Simulation summary

According to r²SCAN+rVV10, K2SiAs2 [No. 72] has a ratio of bulk to shear moduli (K/G) of 2.16, a longitudinal wave speed cL of 3.76 km/s, a transverse wave speed cT of 2.01 km/s, a Debye velocity of 2.25 km/s, a T_Debye of 218 K and a lower limit of lattice thermal conductivity of 0.46 W m⁻¹ K⁻¹.
At the r²SCAN+rVV10 level, La2GaSb [No. 63] (remark: metallic, and in good metals electrons carry most of the heat) shows a ratio of bulk to shear moduli (K/G) of 1.84, a longitudinal wave speed cL of 3.82 km/s, a transverse wave speed cT of 2.15 km/s, a Debye velocity of 2.39 km/s, a T_Debye of 224 K and a lower limit of lattice thermal conductivity of 0.45 W m⁻¹ K⁻¹.
According to r²SCAN+U, CuCoO3 [R-3] has a ratio of bulk to shear moduli (K/G) of 1.87, a longitudinal wave speed cL of 7.86 km/s, a transverse wave speed cT of 4.39 km/s, a Debye velocity of 4.89 km/s, a T_Debye of 700 K and a lower limit of lattice thermal conductivity of 2.1 W m⁻¹ K⁻¹.
At the r2SCAN level, Mg2Pd3Pt [No. 65] (remark: metallic, and in good metals electrons carry most of the heat) shows a ratio of bulk to shear moduli (K/G) of 2.75, a longitudinal wave speed cL of 4.51 km/s, a transverse wave speed cT of 2.23 km/s, a Debye velocity of 2.51 km/s, a T_Debye of 300 K and a lower limit of lattice thermal conductivity of 0.81 W m⁻¹ K⁻¹.
At the r2SCAN level, CaAuF5 [No. 2] shows a ratio of bulk to shear moduli (K/G) of 1.86, a longitudinal wave speed cL of 2.89 km/s, a transverse wave speed cT of 1.62 km/s, a Debye velocity of 1.80 km/s, a T_Debye of 209 K and a lower limit of lattice thermal conductivity of 0.52 W m⁻¹ K⁻¹.
According to r²SCAN+rVV10, CaV2F12 [P-1] has a ratio of bulk to shear moduli (K/G) of 1.75, a longitudinal wave speed cL of 3.20 km/s, a transverse wave speed cT of 1.82 km/s, a Debye velocity of 2.03 km/s, a T_Debye of 255 K and a lower limit of lattice thermal conductivity of 0.68 W m⁻¹ K⁻¹.
According to r2SCAN, Ca5MgGa6 [Immm] (remark: metallic, and in good metals electrons carry most of the heat) has a ratio of bulk to shear moduli (K/G) of 1.61, a longitudinal wave speed cL of 4.57 km/s, a transverse wave speed cT of 2.66 km/s, a Debye velocity of 2.95 km/s, a T_Debye of 308 K and a lower limit of lattice thermal conductivity of 0.68 W m⁻¹ K⁻¹.
At the r²SCAN+rVV10 level, NbSe2Br2 [No. 12] shows a ratio of bulk to shear moduli (K/G) of 1.71, a longitudinal wave speed cL of 3.03 km/s, a transverse wave speed cT of 1.74 km/s, a Debye velocity of 1.93 km/s, a T_Debye of 195 K and a lower limit of lattice thermal conductivity of 0.42 W m⁻¹ K⁻¹.
According to r2SCAN, Rb3PO4 (rubidium phosphate) [No. 62] has a ratio of bulk to shear moduli (K/G) of 2.16, a longitudinal wave speed cL of 4.00 km/s, a transverse wave speed cT of 2.14 km/s, a Debye velocity of 2.39 km/s, a T_Debye of 266 K and a lower limit of lattice thermal conductivity of 0.65 W m⁻¹ K⁻¹.
According to r²SCAN+U+rVV10, MnMo2O8 [No. 2] has a ratio of bulk to shear moduli (K/G) of 1.26, a longitudinal wave speed cL of 4.48 km/s, a transverse wave speed cT of 2.78 km/s, a Debye velocity of 3.07 km/s, a T_Debye of 393 K and a lower limit of lattice thermal conductivity of 1.0 W m⁻¹ K⁻¹.
At the r2SCAN level, V4GaC2 [No. 63] (remark: metallic, and in good metals electrons carry most of the heat) shows a ratio of bulk to shear moduli (K/G) of 1.84, a longitudinal wave speed cL of 7.72 km/s, a transverse wave speed cT of 4.33 km/s, a Debye velocity of 4.82 km/s, a T_Debye of 642 K and a lower limit of lattice thermal conductivity of 1.8 W m⁻¹ K⁻¹.
At the r2SCAN level, ZrNb2Ir [No. 216] (remark: metallic, and in good metals electrons carry most of the heat) shows a ratio of bulk to shear moduli (K/G) of 2.66, a longitudinal wave speed cL of 5.17 km/s, a transverse wave speed cT of 2.59 km/s, a Debye velocity of 2.90 km/s, a T_Debye of 333 K and a lower limit of lattice thermal conductivity of 0.85 W m⁻¹ K⁻¹.